First-principles data

Within r2SCAN+rVV10 on rescaled rev-vdW-DF2 geometries, an interstitial Cl atom just below the stepped (10$\bar{1}$5) surface of ruthenium (1.0 Cl nm⁻², minimum-energy site for 2.15 Å ≤ depth ≤ 4.3 Å) (remark: the same calculation in rev-vdW-DF2 missed its lab check on pure metals; metastable, as a structure with a displaced host atom lies over 1 eV lower) is found to have a formation energy of absorbed chlorine from HCl(g) with ½ H$_{2}$(g) as byproduct (negative means exothermic) of 7.10 eV and a relative energy vs. surface Cl of 9.26 eV. Within BEEF-vdW on rescaled rev-vdW-DF2 geometries, W(100) with subsurface interstitial B (1.2 B nm⁻², minimum-energy site for 2.15 Å ≤ depth ≤ 4.3 Å) (remark: the same calculation in rev-vdW-DF2 missed its lab check on pure metals) is found to have a ΔE$_{abs}$ for BH$_{3}$(g) → B(abs) + 3/2 H$_{2}$(g) (negative if exothermic) of 0.90 eV and a relative energy vs. surface B of 3.20 eV. interstitial fluorine just below the aluminum-terminated (001) surface of θ-phase CuAl$_{2}$ (most stable subsurface site within 2.15 Å of the surface, 1.4 F per nm²) was studied in BEEF-vdW on rescaled rev-vdW-DF2 geometries (remark: the same calculation in rev-vdW-DF2 missed its lab check on pure metals), where its formation energy of absorbed fluorine from HF(g) with ½ H$_{2}$(g) as byproduct (negative means exothermic) equals -0.18 eV. S at a subsurface interstitial site of the Si-terminated hexagonal-phase MoSi$_{2}$(10$\bar{1}$1) surface (1.4 S nm⁻², minimum-energy site for 2.15 Å ≤ depth ≤ 4.3 Å) was studied in RPBE on rescaled rev-vdW-DF2 geometries (remark: the same calculation in rev-vdW-DF2 missed its lab check on pure metals; metastable, as a structure with a displaced host atom lies over 1 eV lower), where its absorption energy E$_{abs}$ (S from gaseous H$_{2}$S minus H$_{2}$, negative values exothermic) equals 6.10 eV and its relative energy vs. surface S equals 7.26 eV. Within BEEF-vdW on rescaled rev-vdW-DF2 geometries, Rh(110) with subsurface interstitial Cl (1.6 Cl nm⁻², minimum-energy site for 2.15 Å ≤ depth ≤ 4.3 Å) (remark: the same calculation in rev-vdW-DF2 missed its lab check on pure metals; metastable, as a structure with a displaced host atom lies over 1 eV lower) is found to have a formation energy of absorbed chlorine from HCl(g) with ½ H$_{2}$(g) as byproduct (negative means exothermic) of 6.11 eV and a relative energy vs. surface Cl of 7.33 eV. Within RPBE on rescaled rev-vdW-DF2 geometries, F absorbed interstitially just under the Al-terminated NiAl(100) surface (1.5 F nm⁻², minimum-energy site for 2.15 Å ≤ depth ≤ 4.3 Å) (remark: the same calculation in rev-vdW-DF2 missed its lab check on pure metals; the clean slab may be magnetic) is found to have a formation energy of absorbed fluorine from HF(g) with ½ H$_{2}$(g) as byproduct (negative means exothermic) of 3.00 eV. Within BEEF-vdW on rescaled rev-vdW-DF2 geometries, subsurface interstitial P under the stepped Ir(211) surface (1.4 P atoms/nm², most stable site 2.15 to 4.3 Å deep) (remark: the same calculation in rev-vdW-DF2 missed its lab check on pure metals; metastable, as a structure with a displaced host atom lies over 1 eV lower) is found to have a ΔE$_{abs}$ for PH$_{3}$(g) → P(abs) + 3/2 H$_{2}$(g) (negative if exothermic) of 2.53 eV and a relative energy vs. surface P of 5.07 eV. Within rev-vdW-DF2, subsurface interstitial C under the Si/Ti-terminated TiSi(210) surface (axes b < c < a, 1.0 C atoms/nm², most stable site 2.15 to 4.3 Å deep) (remark: this method missed its lab check on pure metals) is found to have an energy of absorption of carbon with respect to gaseous CH$_{4}$ minus 2 H$_{2}$ (negative when exothermic) of 2.22 eV and a relative energy vs. surface C of 0.09 eV. subsurface interstitial N beneath the ferromagnetic Ni(111) surface (2.1 N nm⁻², minimum-energy site for 2.15 Å ≤ depth ≤ 4.3 Å) was studied in rev-vdW-DF2 (remark: this method missed its lab check on pure metals), where its ΔE$_{abs}$ for NH$_{3}$(g) → N(abs) + 3/2 H$_{2}$(g) (negative if exothermic) equals 1.51 eV and its relative energy vs. surface N equals 0.94 eV. S absorbed interstitially just under the Si-terminated ZrSi$_{2}$(021) surface (c < a < b axes, S loading 1.6 atoms/nm², preferred subsurface site, 2.58–5.16 Å deep) was studied in RPBE on rescaled rev-vdW-DF2 geometries (remark: the same calculation in rev-vdW-DF2 missed its lab check on pure metals; metastable, as a structure with a displaced host atom lies over 1 eV lower), where its absorption energy E$_{abs}$ (S from gaseous H$_{2}$S minus H$_{2}$, negative values exothermic) equals 4.58 eV and its relative energy vs. surface S equals 6.23 eV. S at a subsurface interstitial site of Si-terminated tetragonal WSi$_{2}$(112) (most stable subsurface site within 2.15 Å of the surface, 1.2 S per nm²) was studied in rev-vdW-DF2 (remark: this method missed its lab check on pure metals; metastable, as a structure with a displaced host atom lies over 1 eV lower), where its absorption energy E$_{abs}$ (S from gaseous H$_{2}$S minus H$_{2}$, negative values exothermic) equals 3.69 eV and its relative energy vs. surface S equals 5.08 eV. Within RPBE on rescaled rev-vdW-DF2 geometries, subsurface interstitial B under the Si-terminated NbSi2(10-12) surface (1.0 B atoms/nm², most stable site 2.15 to 4.3 Å deep) (remark: the same calculation in rev-vdW-DF2 missed its lab check on pure metals) is found to have a ΔE$_{abs}$ for BH$_{3}$(g) → B(abs) + 3/2 H$_{2}$(g) (negative if exothermic) of -0.46 eV and a relative energy vs. surface B of 0.46 eV. subsurface Cl_i below TiN(100) (1.4 Cl nm⁻², minimum-energy site for 2.15 Å ≤ depth ≤ 4.3 Å) was studied in BEEF-vdW on rescaled rev-vdW-DF2 geometries (remark: the same calculation in rev-vdW-DF2 missed its lab check on pure metals), where its formation energy of absorbed chlorine from HCl(g) with ½ H$_{2}$(g) as byproduct (negative means exothermic) equals 10.18 eV and its relative energy vs. surface Cl equals 11.71 eV. Within RPBE on rescaled rev-vdW-DF2 geometries, subsurface interstitial Si under the Nb(110) surface (1.6 Si atoms/nm², most stable site 2.15 to 4.3 Å deep) (remark: the same calculation in rev-vdW-DF2 missed its lab check on pure metals; metastable, as a structure with a displaced host atom lies lower) is found to have an absorption energy (Si taken from solid Si, negative if exothermic) of 1.72 eV and a relative energy vs. surface Si of 2.18 eV. Within RPBE on rescaled rev-vdW-DF2 geometries, subsurface interstitial H under the Si/Ti-terminated C54-TiSi$_{2}$(131) surface (a < b < c convention, 1.4 H nm⁻², most stable subsurface site at a depth of 2.15–4.3 Å) (remark: the same calculation in rev-vdW-DF2 missed its lab check on pure metals) is found to have an E$_{abs}$(H) vs. ½ H$_{2}$(g) (exothermic if < 0) of 0.58 eV and a relative energy vs. surface H of 0.71 eV. subsurface interstitial O under the Ni-terminated δ-Ni2Si(100) surface (axes b < a < c, 1.9 O atoms/nm², most stable site up to 2.15 Å deep) was studied in RPBE on rescaled rev-vdW-DF2 geometries (remark: the same calculation in rev-vdW-DF2 missed its lab check on pure metals; the clean slab may be magnetic; a whole plane shifted sideways, so it may depend on the slab's size), where its absorption energy E$_{abs}$ (O from gaseous H$_{2}$O minus H$_{2}$, negative values exothermic) equals 2.48 eV.